Calculated properties

Formula & Case & Theory & Remark & net growth per cycle of nickel at a deposition temperature of 200 °C [atoms/nm²] & net growth per cycle of silicon at a deposition temperature of 200 °C [atoms/nm²] \\
\hline
NiSi deposited by thermal ALD on Ni/Si-terminated NiSi(010) (axes b < a < c), Ni(CH2CHCH2)Cp then SiH2I2 & doses: 10 Pa for 2 s then 100 Pa for 10 s, with 5 s purges & a mean-field microkinetic model on optB88-vdW//rev-vdW-DF2 (worse than guessing on published processes) & this model missed its lab check; growth from the precursor alone may be false; the precursor already loosens a ligand as it lands; the model has no sink for the precursor's carbon, so any that stays limits growth; some by-products' volatility is assumed; saturation is unsure, as dense layers rebuild the surface; self-limited growth, with solid C favoured & 0.19 & 0.19 \\